Sc(IO$_3$)$_3$ (R-3), holes by r²SCAN with spin–orbit coupling (remark: The holes are so heavy that they may hop rather than move in bands, which the calculation assumes) -> Seebeck coefficient α for a doping density of 1e+18/cm³ at 900 K 849 μV K⁻¹, Seebeck coefficient α for a doping density of 1e+19/cm³ at 900 K 650 μV K⁻¹, Seebeck coefficient α for a doping density of 1e+20/cm³ at 900 K 452 μV K⁻¹, Seebeck coefficient α for a doping density of 1e+21/cm³ at 900 K 253 μV K⁻¹
LaY2TaO7 (Cmcm), holes by r²SCAN with spin–orbit coupling -> Seebeck coefficient α for a doping density of 1e+18/cm³ at 900 K 746 μV K⁻¹, Seebeck coefficient α for a doping density of 1e+19/cm³ at 900 K 548 μV K⁻¹, Seebeck coefficient α for a doping density of 1e+20/cm³ at 900 K 352 μV K⁻¹, Seebeck coefficient α for a doping density of 1e+21/cm³ at 900 K 170 μV K⁻¹
ordered GeSe$_{0.2}$S$_{0.8}$ (C2/m), holes by HSE06 with spin–orbit coupling -> Seebeck coefficient α for a doping density of 1e+18/cm³ at 900 K 80 μV K⁻¹, Seebeck coefficient α for a doping density of 1e+19/cm³ at 900 K 147 μV K⁻¹, Seebeck coefficient α for a doping density of 1e+20/cm³ at 900 K 112 μV K⁻¹
anhydrite III (CaSO$_4$) (P6$_4$22), holes by HSE06 with spin–orbit coupling -> Seebeck coefficient α for a doping density of 1e+18/cm³ at 900 K 806 μV K⁻¹, Seebeck coefficient α for a doping density of 1e+19/cm³ at 900 K 608 μV K⁻¹, Seebeck coefficient α for a doping density of 1e+20/cm³ at 900 K 410 μV K⁻¹, Seebeck coefficient α for a doping density of 1e+21/cm³ at 900 K 216 μV K⁻¹
Zn$_5$In$_2$S$_8$ (I-4m2), conduction-band electrons by HSE06 with spin–orbit coupling -> Seebeck coefficient α for a doping density of 1e+18/cm³ at 900 K -438 μV K⁻¹, Seebeck coefficient α for a doping density of 1e+19/cm³ at 900 K -246 μV K⁻¹, Seebeck coefficient α for a doping density of 1e+20/cm³ at 900 K -95 μV K⁻¹
NaSnP (P6$_3$mc), holes by r²SCAN with spin–orbit coupling (remark: The undoped crystal's own electrons and holes change the coefficient by 10 μV/K or more up to 10¹⁹ per cm³ at 900 K, and the second set's often at heavier doping and lower temperature too. Those values hang on the gap, and on giving electrons and holes the same relaxation time. r2SCAN usually makes a gap too narrow. HSE06 gives these bands a gap of 1.04 eV) -> Seebeck coefficient α for a doping density of 1e+18/cm³ at 900 K 165 μV K⁻¹, Seebeck coefficient α for a doping density of 1e+19/cm³ at 900 K 453 μV K⁻¹, Seebeck coefficient α for a doping density of 1e+20/cm³ at 900 K 272 μV K⁻¹, Seebeck coefficient α for a doping density of 1e+21/cm³ at 900 K 90 μV K⁻¹
CsHS$_2$O$_6$F$_2$ (C2/c), conduction-band electrons by r²SCAN with spin–orbit coupling -> Seebeck coefficient α for a doping density of 1e+18/cm³ at 900 K -565 μV K⁻¹, Seebeck coefficient α for a doping density of 1e+19/cm³ at 900 K -368 μV K⁻¹, Seebeck coefficient α for a doping density of 1e+20/cm³ at 900 K -181 μV K⁻¹
ordered Ba$_{0.5}$Sr$_{0.5}$SeO$_4$ (R-3), conduction-band electrons by HSE06 with spin–orbit coupling -> Seebeck coefficient α for a doping density of 1e+18/cm³ at 900 K -552 μV K⁻¹, Seebeck coefficient α for a doping density of 1e+19/cm³ at 900 K -355 μV K⁻¹, Seebeck coefficient α for a doping density of 1e+20/cm³ at 900 K -171 μV K⁻¹
Cu$_2$ZnSiSeS$_3$ (Cm), holes by r²SCAN with spin–orbit coupling -> Seebeck coefficient α for a doping density of 1e+18/cm³ at 900 K 778 μV K⁻¹, Seebeck coefficient α for a doping density of 1e+19/cm³ at 900 K 581 μV K⁻¹, Seebeck coefficient α for a doping density of 1e+20/cm³ at 900 K 384 μV K⁻¹, Seebeck coefficient α for a doping density of 1e+21/cm³ at 900 K 201 μV K⁻¹
hydrohalite (NaCl·2H$_2$O), holes by HSE06 with spin–orbit coupling (remark: The holes are so heavy that they may hop rather than move in bands, which the calculation assumes) -> Seebeck coefficient α for a doping density of 1e+18/cm³ at 900 K 890 μV K⁻¹, Seebeck coefficient α for a doping density of 1e+19/cm³ at 900 K 691 μV K⁻¹, Seebeck coefficient α for a doping density of 1e+20/cm³ at 900 K 493 μV K⁻¹, Seebeck coefficient α for a doping density of 1e+21/cm³ at 900 K 295 μV K⁻¹
CaZr(BO3)2 (R-3), electrons by HSE06 with spin–orbit coupling -> Seebeck coefficient α for a doping density of 1e+18/cm³ at 900 K -796 μV K⁻¹, Seebeck coefficient α for a doping density of 1e+19/cm³ at 900 K -598 μV K⁻¹, Seebeck coefficient α for a doping density of 1e+20/cm³ at 900 K -400 μV K⁻¹, Seebeck coefficient α for a doping density of 1e+21/cm³ at 900 K -203 μV K⁻¹
TaS4 (C2/c), holes by r²SCAN with spin–orbit coupling (remark: The undoped crystal's own electrons and holes change the coefficient by 10 μV/K or more up to 10¹⁸ per cm³ at 600 K and up to 10¹⁹ at 900 K, and the second set's often at heavier doping and lower temperature too. Those values hang on the gap, and on giving electrons and holes the same relaxation time. r2SCAN usually makes a gap too narrow. HSE06 gives these bands a gap of 1.29 eV) -> Seebeck coefficient α for a doping density of 1e+18/cm³ at 900 K 53 μV K⁻¹, Seebeck coefficient α for a doping density of 1e+19/cm³ at 900 K 339 μV K⁻¹, Seebeck coefficient α for a doping density of 1e+20/cm³ at 900 K 315 μV K⁻¹, Seebeck coefficient α for a doping density of 1e+21/cm³ at 900 K 118 μV K⁻¹